Crystal, System, Functional, Shortest distance from Ni to a coordinated carboxyl O atom [Å], Longest Ni–O coordination bond length to a carboxyl donor atom [Å], Shortest Ni–O(water) distance [Å], Maximum Ni–O(water) bond length [Å]
[Ni(C3H3O4)(H2O)4]⁺ cation in water, "octahedral, triplet, ligand bound by 2 carboxyl O, protonated at carboxyl O; ligand, in any protonation state: malonate", B3LYP-D4/C-PCM with no outer waters, 2.011, 2.071, 2.092, 2.101